We ran DFT (r2SCAN) on cubic TaKO₃ (temperature: 300, carriers: electrons, doping: 19) and found that its POP share of the total electron scattering rate at 300 K (pure crystal) is 97 %, its electron POP scattering rate at 300 K (undoped crystal) is 31.2 per ps and its electrical conductivity at an electron concentration of 10¹⁹ cm⁻³ and 300 K (AMSET) is 362 S/cm.